DFT results

[rev-vdW-DF2//r2SCAN+rVV10] a-Al2O3 (7.2 OH/nm²), MoO2Br2 adsorbed on a full inhibitor layer of acetic acid (bound by AcOH + OH* → C2H3O2* + H2O; 5.4 per nm²), 1.11 nm² surface unit cell (remark: not checked against measurements; one patch of a glass that a learned potential made; the reference layer relaxed to a lower form; the slab has a lower form): molecular adsorption energy, E(surface + molecule) − E(surface) − E(molecule) = -0.70 eV
[rev-vdW-DF2//r2SCAN+rVV10] bare Cu(111) surface, tricarbonyl(trimethylenemethane)ruthenium adsorbed on a full inhibitor layer of 1-octanethiol (bound by OctSH → C8H17S* + ½ H2; 6.1 per nm²), 1.48 nm² surface unit cell (remark: not checked against measurements): molecular adsorption energy, E(surface + molecule) − E(surface) − E(molecule) = -0.28 eV
[optB88-vdW//r2SCAN+rVV10] bare Ru(0001) surface, RuO4 adsorbed on a full inhibitor layer of thiophene (bound by thiophene → C4H4S*; 2.5 per nm²), 1.57 nm² surface unit cell (remark: not checked against measurements): molecular adsorption energy, E(surface + molecule) − E(surface) − E(molecule) = -2.71 eV
[HSE06-D3(BJ)//r2SCAN+rVV10] a-HfO2 (6.7 OH/nm²), acetic acid adsorbed, 1.19 nm² surface unit cell (remark: not checked against measurements; one patch of a glass that a learned potential made): molecular adsorption energy, E(surface + molecule) − E(surface) − E(molecule) = -1.31 eV
[rev-vdW-DF2//r2SCAN+rVV10] bare W(110), tetrakis(ethylmethylamido)hafnium adsorbed on a full inhibitor layer of butylphosphonic acid (bound by BuPO3H2 → PC4H10O3* + ½ H2; 5.4 per nm²), 1.48 nm² cell (remark: not checked against measurements): molecular adsorption energy, E(surface + molecule) − E(surface) − E(molecule) = -0.62 eV
[rev-vdW-DF2//r2SCAN+rVV10] a-TiO2 (4.1 OH/nm²), TiCl4 adsorbed, 1.46 nm² surface unit cell (remark: not checked against measurements; one patch of a glass that a learned potential made; the adsorbed molecule has a nearly broken bond): molecular adsorption energy, E(surface + molecule) − E(surface) − E(molecule) = -1.23 eV
[optB88-vdW//r2SCAN+rVV10] amorphous SiO2 with a methylated surface, used as a model of SiOCH, having 2.8 Si-CH3 and 1.4 OH per square nanometer, bis(ethylcyclopentadienyl)ruthenium adsorbed on a full inhibitor layer of butylphosphonic acid (bound by BuPO3H2 + OH* → PC4H10O3* + H2O; 0.7 per nm²), 1.45 nm² surface unit cell (remark: not checked against measurements; one patch of a glass that a learned potential made; the slab may have a lower form): molecular adsorption energy, E(surface + molecule) − E(surface) − E(molecule) = -1.16 eV
[r2SCAN+rVV10] a-Si3N4 slab terminated by NH2 (4.3 nm⁻²) and NH (4.3 nm⁻²), bis(cyclopentadienyl)ruthenium adsorbed, 1.16 nm² surface unit cell (remark: not checked against measurements; one patch of a glass that a learned potential made; the slab has a lower form): molecular adsorption energy, E(surface + molecule) − E(surface) − E(molecule) = -0.82 eV
[r2SCAN+rVV10] bare Mo(110) surface, CF3C2H4SH adsorbed, 1.12 nm² surface unit cell: molecular adsorption energy, E(surface + molecule) − E(surface) − E(molecule) = -1.91 eV
[rev-vdW-DF2//r2SCAN+rVV10] amorphous Si2N2O substrate exposing 1.7 NH2, 3.4 OH and 3.4 NH sites per square nanometer, tricarbonyl(trimethylenemethane)ruthenium adsorbed on a full inhibitor layer of (dimethylamino)trimethylsilane (bound by SiMe3(NMe2) + H* → SiC3H9* + C2H7N; 2.5 per nm²), 1.18 nm² surface unit cell (remark: not checked against measurements; one patch of a glass that a learned potential made; the slab has a lower form): molecular adsorption energy, E(surface + molecule) − E(surface) − E(molecule) = -0.36 eV
[rev-vdW-DF2//r2SCAN+rVV10] clean (100)-oriented TiN surface, tetrakis(dimethylamido)molybdenum adsorbed on a full inhibitor layer of acetylacetone (enol) (bound by Hacac → C5H7O2* + ½ H2; 3.4 per nm²), less one molecule per cell,, 1.78 nm² surface unit cell (remark: not checked against measurements): molecular adsorption energy, E(surface + molecule) − E(surface) − E(molecule) = -0.45 eV
[HSE06-D3(BJ)//r2SCAN+rVV10] hydroxylated m-ZrO2(-111) with 4.5 bridging OH/nm², tricarbonyl(trimethylenemethane)ruthenium adsorbed on a full inhibitor layer of butanal (bound by butanal + H* → C4H9O*; 3.0 per nm²), less one molecule per cell,, 1.33 nm² surface unit cell (remark: not checked against measurements): molecular adsorption energy, E(surface + molecule) − E(surface) − E(molecule) = -1.04 eV